Simulation summary

Mg$_5$ZnGa$_6$ (Immm), (001) surface, 6.3-Å-thick slab by HISS -> density of states N(E) averaged over approximately E$_F$ ± 0.2 eV 0.376 states/eV per atom